DFT results

Crystal; Space group; System; Method; Remark; Result
ordered Hf0.5Ti1.5Cu; P4mm; (110)-oriented surface, 8.4 Å thick film; PBEsol; -; near-Fermi-level density of states (DOS, window half-width ≈ 0.2 eV) 1.371 states/eV per atom
Ta4FeCo; I422; (100)-oriented surface, 6.0 Å thick film; r²SCAN; -; near-Fermi-level density of states (DOS, window half-width ≈ 0.2 eV) 1.080 states/eV per atom
TaIr4Al5; P4/mmm; (101) surface, 8.7 Å film; r²SCAN; -; near-Fermi-level density of states (DOS, window half-width ≈ 0.2 eV) 0.391 states/eV per atom
ZrAuZn2; F-43m; (110)-oriented surface, 11.4 Å thick film; PBEsol; -; near-Fermi-level density of states (DOS, window half-width ≈ 0.2 eV) 0.388 states/eV per atom
Mg5HfAg4; P4/mmm; (110)-oriented surface, 4.5 Å thick film; HSE06; doubtful; near-Fermi-level density of states (DOS, window half-width ≈ 0.2 eV) 0.530 states/eV per atom
Sr4Au2N; I4/mmm; (001)-oriented surface, 15.7 Å thick film; r²SCAN; doubtful; near-Fermi-level density of states (DOS, window half-width ≈ 0.2 eV) 0.508 states/eV per atom
Nb5C2; C2/c; (110)-oriented surface, 10.0 Å thick film; HSE06; -; near-Fermi-level density of states (DOS, window half-width ≈ 0.2 eV) 0.393 states/eV per atom
Rh3Ga; Pm-3m; -; PBEsol; -; "near-Fermi-level density of states (DOS, window half-width ≈ 0.2 eV) 1.136 states/eV per atom; average Fermi velocity 2.972 10⁵ m/s; G_VRH 61.23 GPa; E_Hill 169.6 GPa; C11 276.4 GPa; C12 231.0 GPa"
CaAgCuSi2; I-4m2; -; SCAN+rVV10; -; near-Fermi-level density of states (DOS, window half-width ≈ 0.2 eV) 0.272 states/eV per atom
RuCo3; P-3m1; (10-10)-oriented surface, 11.1 Å thick film; PBEsol; -; "near-Fermi-level density of states (DOS, window half-width ≈ 0.2 eV) 1.044 states/eV per atom; spin polarization P close to the Fermi level -36.55 %; maximum site-projected spin moment 1.846 μ_B"
Ru5RhPt2; P3m1; (11-20) surface, 5.4 Å film; r²SCAN; -; near-Fermi-level density of states (DOS, window half-width ≈ 0.2 eV) 1.374 states/eV per atom
WPt2Cu; P4/mmm; (110)-oriented surface, 5.9 Å thick film; PBEsol; -; near-Fermi-level density of states (DOS, window half-width ≈ 0.2 eV) 0.592 states/eV per atom
body-centered cubic V; -; (001)-oriented surface, 10.4 Å thick film; r2SCAN+rVV10; doubtful: a missing or small moment may come from starting with too little spin, or none; near-Fermi-level density of states (DOS, window half-width ≈ 0.2 eV) 1.276 states/eV per atom
MnS2; R-3m; 2D sheet, N = 2 layers; vdW-DF2; -; "near-Fermi-level density of states (DOS, window half-width ≈ 0.2 eV) 0.309 states/eV per atom; spin polarization P close to the Fermi level -29.63 %; maximum site-projected spin moment 2.804 μ_B"
Co3PtNi2; -; thin film exposing the (100) face, with a thickness of about 11 Å, orientation given in the ordered crystal's own axes; HSE06; -; "near-Fermi-level density of states (DOS, window half-width ≈ 0.2 eV) 0.317 states/eV per atom; spin polarization P close to the Fermi level -21.54 %; maximum site-projected spin moment 2.202 μ_B"
Ni3Si4; C2/m; (010)-oriented surface, 3.6 Å thick film; r²SCAN; -; near-Fermi-level density of states (DOS, window half-width ≈ 0.2 eV) 0.388 states/eV per atom